DFT results

An interstitial potassium atom in 2H-MoTe2 was studied in HSE06 hybrid DFT, where its nearest-neighbour K–Te distance, charge state +1 equals 2.97 angstrom and its nearest-neighbour K–Te distance, charge state 0 equals 2.97 angstrom.